Simulation summary

amorphous In-Ga-Zn oxide (In:Ga:Zn = 2:3:1), Ga atom (bonded to 4 O; to 5 O without the defect; 2.41 Å from the defect) at an O vacancy (charge 0; the missing O was bonded to 1 In and 2 Ga; nearest metals Ga at 1.5 Å, In at 1.9 Å, Ga at 2.4 Å, Ga at 3.3 Å and Ga at 3.7 Å) by HSE06 on r2SCAN geometries (remark: such values missed their lab check; a learned potential made the glass) => ⁷¹Ga quadrupole coupling C_Q (eQV_zz/h) -19.6 MHz